Relaxed structures from a DFT study of the step O-H* + HfI4 → O-HfI3* + HI on α-cristobalite SiO2(101) with 4.9 single silanols per nm²

They can include metastable forms, forms that only their symmetry keeps from distorting, and reference structures, such as a clean host or a free molecule. Many lattices were held, and may come from another functional. Learned potentials proposed many of the starting structures, and made any amorphous part.

A slab (15 H, 1 Hf, 3 I, 64 O and 32 Si atoms), relaxed in r2SCAN+rVV10 with the first 40 atoms held:
115
Lattice="12.8567 0 0 -2.0524 12.6918 0 0 0 21" pbc="T T F"
H 7.08 2.814 4.75
H 3.353 5.987 4.75
H -0.375 9.16 4.75
H 8.755 12.333 4.75
H 1.73 0.184 5.224
H 10.859 3.357 5.224
H 7.132 6.53 5.224
H 3.405 9.703 5.224
O 5.86 1.102 6.082
Si 6.589 2.542 6.105
O 2.133 4.275 6.082
Si 2.862 5.715 6.105
O 11.262 7.448 6.082
Si -0.866 8.888 6.105
O 7.535 10.621 6.082
Si 8.264 12.061 6.105
O 9.267 0.518 6.524
O 5.539 3.691 6.524
O 1.812 6.864 6.524
O 10.941 10.037 6.524
Si 2.254 0.295 6.593
O 0 2.816 6.648
Si 11.383 3.467 6.593
O 9.129 5.989 6.648
Si 7.656 6.64 6.593
O 5.402 9.162 6.648
Si 3.929 9.813 6.593
O 1.675 12.335 6.648
O 2.383 1.84 7.04
O 11.512 5.013 7.04
O 7.785 8.186 7.04
O 4.058 11.358 7.04
Si 5.232 0.017 7.095
Si 1.505 3.19 7.095
Si 10.634 6.363 7.095
Si 6.907 9.536 7.095
O 7.806 2.577 7.164
O 4.078 5.75 7.164
O 0.351 8.923 7.164
O 9.481 12.096 7.164
Si 9.105 1.718 7.609
O 10.409 2.672 7.618
Si 5.378 4.896 7.608
O 6.684 5.847 7.616
Si 1.645 8.062 7.596
O 2.953 9.016 7.619
Si 10.784 11.238 7.605
O -0.774 12.199 7.614
O 5.227 0.662 8.579
O 1.524 3.839 8.566
O 10.648 6.999 8.576
O 6.966 10.171 8.575
O 8.903 1.153 9.116
O 5.184 4.366 9.124
O 1.399 7.456 9.071
O 10.632 10.66 9.106
O 5.499 8.477 9.938
Si 4.566 0.417 10.028
O 0.057 2.164 9.968
Si 0.84 3.583 9.998
O 9.237 5.307 10.01
Si 9.994 6.744 10.027
Si 6.307 9.882 10.012
O 1.723 11.694 10.001
O -0.184 4.785 10.329
O 5.259 11.077 10.332
O 3.581 1.629 10.422
O 8.963 7.94 10.368
Si 1.908 7.649 10.592
Si 11.087 10.879 10.649
Si 9.385 1.334 10.656
Si 5.656 4.566 10.665
O 3.385 7.015 10.755
O 10.865 0.741 10.879
O 7.125 3.951 10.89
O 2.057 9.217 10.946
O -0.302 10.266 10.945
O -1.654 12.45 11.009
O 5.762 0.385 11.127
Si 12.413 1.129 11.121
O 9.463 2.889 11.079
O 2.001 3.611 11.117
O 5.759 6.123 11.107
O 11.164 6.784 11.142
Si 4.896 7.486 11.067
Si 1.261 10.611 11.122
Si 8.675 4.298 11.157
O 7.431 9.89 11.166
Si 5.025 12.212 11.449
Si 3.328 2.791 11.535
Si -0.394 5.892 11.497
Si 8.785 9.061 11.536
O 8.354 0.488 11.595
O 4.605 3.778 11.606
O 0.895 6.873 11.584
O 10.012 10.113 11.572
O 5.02 8.371 12.435
O -0.224 1.833 12.574
O 8.866 5.006 12.61
O 1.69 11.222 12.562
H 4.928 10.428 12.825
O 4.638 11.364 12.846
O -0.74 5.156 12.905
H 0.64 1.706 12.99
O 2.949 2.163 12.979
H -0.393 4.266 13.045
H 9.767 5.027 12.962
H 8.478 7.429 13.029
O 8.662 8.374 12.989
H 4.647 8.061 13.27
H 3.652 2.011 13.629
Hf 2.7 11.631 14.139
I 5.978 1.38 14.605
I 3.564 9.389 15.435
I 0.545 12.134 15.705

A slab (15 H, 1 Hf, 3 I, 64 O and 32 Si atoms), relaxed in rev-vdW-DF2 with the first 40 atoms held:
115
Lattice="12.8567 0 0 -2.0524 12.6918 0 0 0 21" pbc="T T F"
H 7.08 2.814 4.75
H 3.353 5.987 4.75
H -0.375 9.16 4.75
H 8.755 12.333 4.75
H 1.73 0.184 5.224
H 10.859 3.357 5.224
H 7.132 6.53 5.224
H 3.405 9.703 5.224
O 5.86 1.102 6.082
Si 6.589 2.542 6.105
O 2.133 4.275 6.082
Si 2.862 5.715 6.105
O 11.262 7.448 6.082
Si -0.866 8.888 6.105
O 7.535 10.621 6.082
Si 8.264 12.061 6.105
O 9.267 0.518 6.524
O 5.539 3.691 6.524
O 1.812 6.864 6.524
O 10.941 10.037 6.524
Si 2.254 0.295 6.593
O 0 2.816 6.648
Si 11.383 3.467 6.593
O 9.129 5.989 6.648
Si 7.656 6.64 6.593
O 5.402 9.162 6.648
Si 3.929 9.813 6.593
O 1.675 12.335 6.648
O 2.383 1.84 7.04
O 11.512 5.013 7.04
O 7.785 8.186 7.04
O 4.058 11.358 7.04
Si 5.232 0.017 7.095
Si 1.505 3.19 7.095
Si 10.634 6.363 7.095
Si 6.907 9.536 7.095
O 7.806 2.577 7.164
O 4.078 5.75 7.164
O 0.351 8.923 7.164
O 9.481 12.096 7.164
Si 9.106 1.714 7.631
O 10.418 2.674 7.649
Si 5.38 4.891 7.629
O 6.693 5.848 7.648
Si 1.646 8.057 7.617
Si 10.785 11.233 7.627
O -0.764 12.198 7.646
O 2.962 9.016 7.651
O 5.23 0.667 8.593
O 1.528 3.847 8.578
O 10.651 7.011 8.587
O 6.972 10.181 8.587
O 8.894 1.136 9.145
O 1.382 7.437 9.098
O 10.61 10.646 9.135
O 5.172 4.349 9.153
O 0.065 2.143 9.99
Si 0.834 3.583 10.018
O 9.241 5.296 10.027
Si 9.988 6.751 10.045
O 5.502 8.465 9.955
Si 6.3 9.888 10.03
O 1.727 11.674 10.022
Si 4.56 0.417 10.052
O -0.217 4.781 10.343
O 5.229 11.083 10.341
O 3.549 1.627 10.441
O 8.934 7.943 10.385
Si 1.92 7.619 10.624
Si 9.4 1.311 10.693
Si 5.669 4.543 10.7
Si 11.094 10.853 10.685
O 3.401 6.955 10.766
O 10.882 0.684 10.908
O 7.14 3.894 10.912
O 2.104 9.194 10.988
O -0.294 10.197 10.952
O 9.517 2.875 11.122
Si 4.909 7.466 11.099
O -1.603 12.43 11.061
O 5.75 0.408 11.177
Si 12.432 1.106 11.163
O 1.993 3.64 11.157
Si 8.692 4.279 11.191
O 5.805 6.108 11.153
O 11.159 6.813 11.178
O 7.417 9.916 11.209
Si 1.271 10.582 11.154
Si -0.41 5.884 11.536
Si 5.013 12.206 11.493
Si 3.314 2.788 11.577
O 0.905 6.85 11.641
Si 8.766 9.055 11.582
O 10.014 10.101 11.634
O 8.358 0.479 11.652
O 4.614 3.764 11.665
O 5.009 8.367 12.475
O -0.22 1.827 12.625
O 1.668 11.201 12.612
O 8.87 4.999 12.657
H 4.912 10.387 12.849
O -0.785 5.134 12.945
O 4.627 11.337 12.892
H 0.658 1.707 13.042
O 2.916 2.154 13.029
H 9.782 5.012 13.013
O 8.618 8.35 13.038
H -0.439 4.23 13.077
H 8.479 7.386 13.064
H 4.646 8.041 13.322
H 3.635 1.974 13.674
Hf 2.669 11.582 14.213
I 5.922 1.342 14.698
I 3.559 9.334 15.495
I 0.5 12.038 15.776

A slab (15 H, 1 Hf, 3 I, 64 O and 32 Si atoms), relaxed in PBEsol with the first 40 atoms held:
115
Lattice="12.8567 0 0 -2.0524 12.6918 0 0 0 21" pbc="T T F"
H 7.08 2.814 4.75
H 3.353 5.987 4.75
H -0.375 9.16 4.75
H 8.755 12.333 4.75
H 1.73 0.184 5.224
H 10.859 3.357 5.224
H 7.132 6.53 5.224
H 3.405 9.703 5.224
O 5.86 1.102 6.082
Si 6.589 2.542 6.105
O 2.133 4.275 6.082
Si 2.862 5.715 6.105
O 11.262 7.448 6.082
Si -0.866 8.888 6.105
O 7.535 10.621 6.082
Si 8.264 12.061 6.105
O 9.267 0.518 6.524
O 5.539 3.691 6.524
O 1.812 6.864 6.524
O 10.941 10.037 6.524
Si 2.254 0.295 6.593
O 0 2.816 6.648
Si 11.383 3.467 6.593
O 9.129 5.989 6.648
Si 7.656 6.64 6.593
O 5.402 9.162 6.648
Si 3.929 9.813 6.593
O 1.675 12.335 6.648
O 2.383 1.84 7.04
O 11.512 5.013 7.04
O 7.785 8.186 7.04
O 4.058 11.358 7.04
Si 5.232 0.017 7.095
Si 1.505 3.19 7.095
Si 10.634 6.363 7.095
Si 6.907 9.536 7.095
O 7.806 2.577 7.164
O 4.078 5.75 7.164
O 0.351 8.923 7.164
O 9.481 12.096 7.164
Si 9.108 1.716 7.627
O 10.416 2.673 7.637
Si 5.382 4.895 7.626
O 6.692 5.848 7.634
Si 1.646 8.06 7.611
O 2.959 9.016 7.639
Si 10.786 11.237 7.622
O -0.765 12.198 7.633
O 5.218 0.642 8.6
O 1.533 3.838 8.577
O 10.655 7 8.585
O 6.972 10.168 8.588
O 8.909 1.159 9.148
O 1.382 7.454 9.094
O 10.624 10.676 9.139
O 5.196 4.39 9.164
O 5.471 8.479 9.946
O 0.059 2.144 9.979
Si 0.835 3.574 10.01
O 9.222 5.304 10.017
Si 9.986 6.745 10.036
Si 6.299 9.881 10.029
Si 4.564 0.413 10.066
O 1.705 11.691 10.076
O -0.211 4.773 10.323
O 5.253 11.09 10.339
O 3.582 1.643 10.448
O 8.951 7.949 10.365
Si 1.883 7.635 10.629
Si 9.376 1.342 10.705
Si 5.647 4.599 10.722
Si 11.066 10.885 10.698
O 3.367 7 10.792
O 10.861 0.753 10.96
O 7.118 3.983 10.989
O 2.038 9.203 11.009
O -0.327 10.252 11.007
O 9.453 2.9 11.139
O 1.987 3.626 11.149
Si 4.869 7.517 11.112
O -1.657 12.454 11.092
O 5.759 0.394 11.176
Si 12.417 1.148 11.179
Si 8.681 4.326 11.214
O 5.749 6.157 11.191
O 11.151 6.793 11.169
O 7.408 9.883 11.208
Si 1.24 10.602 11.198
Si -0.421 5.863 11.518
Si 5.018 12.198 11.496
Si 3.316 2.798 11.575
O 0.878 6.841 11.63
Si 8.765 9.041 11.571
O 9.986 10.113 11.622
O 8.349 0.486 11.652
O 4.592 3.798 11.661
O 4.972 8.461 12.455
O -0.192 1.902 12.616
O 8.945 5.062 12.654
O 1.665 11.184 12.663
H 4.887 10.337 12.776
O -0.81 5.091 12.91
H 9.885 5.059 12.947
O 4.636 11.302 12.876
H 0.72 1.831 12.975
O 2.905 2.175 13.024
H -0.498 4.167 12.997
H 8.593 7.338 13.018
O 8.628 8.315 13.012
H 4.612 8.181 13.326
H 3.625 1.905 13.642
Hf 2.733 11.507 14.221
I 5.874 1.3 14.664
I 3.691 9.267 15.462
I 0.679 11.88 15.923

A slab (15 H, 1 Hf, 3 I, 64 O and 32 Si atoms), relaxed in HSE06-D3(BJ) with the first 40 atoms held:
115
Lattice="12.8567 0 0 -2.0524 12.6918 0 0 0 21" pbc="T T F"
H 7.08 2.814 4.75
H 3.353 5.987 4.75
H -0.375 9.16 4.75
H 8.755 12.333 4.75
H 1.73 0.184 5.224
H 10.859 3.357 5.224
H 7.132 6.53 5.224
H 3.405 9.703 5.224
O 5.86 1.102 6.082
Si 6.589 2.542 6.105
O 2.133 4.275 6.082
Si 2.862 5.715 6.105
O 11.262 7.448 6.082
Si -0.866 8.888 6.105
O 7.535 10.621 6.082
Si 8.264 12.061 6.105
O 9.267 0.518 6.524
O 5.539 3.691 6.524
O 1.812 6.864 6.524
O 10.941 10.037 6.524
Si 2.254 0.295 6.593
O 0 2.816 6.648
Si 11.383 3.467 6.593
O 9.129 5.989 6.648
Si 7.656 6.64 6.593
O 5.402 9.162 6.648
Si 3.929 9.813 6.593
O 1.675 12.335 6.648
O 2.383 1.84 7.04
O 11.512 5.013 7.04
O 7.785 8.186 7.04
O 4.058 11.358 7.04
Si 5.232 0.017 7.095
Si 1.505 3.19 7.095
Si 10.634 6.363 7.095
Si 6.907 9.536 7.095
O 7.806 2.577 7.164
O 4.078 5.75 7.164
O 0.351 8.923 7.164
O 9.481 12.096 7.164
Si 9.103 1.719 7.603
O 10.405 2.67 7.607
Si 5.376 4.896 7.599
O 6.68 5.845 7.606
Si 1.645 8.064 7.591
O 2.949 9.016 7.608
Si 10.783 11.239 7.602
O -0.777 12.195 7.603
O 5.23 0.653 8.578
O 1.519 3.822 8.569
O 10.64 6.99 8.577
O 6.967 10.159 8.575
O 8.897 1.155 9.105
O 5.174 4.358 9.106
O 1.414 7.461 9.065
O 10.63 10.671 9.102
Si 4.583 0.39 10.025
O 0.085 2.146 9.995
Si 0.865 3.56 10.01
O 9.278 5.289 10.027
Si 10.021 6.727 10.037
O 5.539 8.454 9.95
Si 6.331 9.861 10.015
O 1.752 11.667 9.987
O 5.285 11.046 10.349
O 3.593 1.582 10.445
O -0.153 4.754 10.364
O 8.985 7.902 10.413
Si 9.383 1.326 10.639
Si 5.663 4.541 10.635
Si 1.926 7.649 10.58
Si 11.091 10.876 10.641
O 3.404 7.033 10.734
O 10.863 0.738 10.835
O 7.138 3.939 10.819
O -0.294 10.279 10.918
O 2.05 9.209 10.953
O -1.674 12.436 11.029
O 5.784 0.352 11.11
Si 12.4 1.115 11.124
O 9.457 2.872 11.074
O 2.046 3.586 11.101
Si 8.673 4.278 11.142
O 5.753 6.088 11.087
O 11.211 6.773 11.121
Si 4.917 7.462 11.062
Si 1.266 10.603 11.108
O 7.466 9.871 11.151
Si 5.044 12.191 11.446
Si 3.357 2.76 11.537
Si -0.358 5.885 11.504
Si 8.809 9.049 11.549
O 8.364 0.474 11.578
O 4.643 3.731 11.583
O 0.931 6.86 11.572
O 10.041 10.086 11.564
O 5.058 8.31 12.444
O 1.681 11.218 12.547
O -0.28 1.802 12.587
O 8.81 4.963 12.609
O -0.697 5.186 12.927
H 4.968 10.444 12.864
O 4.649 11.364 12.85
O 2.99 2.162 12.991
H 9.691 4.985 12.997
O 8.683 8.414 13.022
H 0.542 1.619 13.053
H -0.36 4.301 13.084
H 8.393 7.503 13.099
H 4.635 8.016 13.257
H 3.697 2.03 13.636
Hf 2.68 11.606 14.12
I 5.959 1.339 14.629
I 3.514 9.34 15.377
I 0.524 12.083 15.672
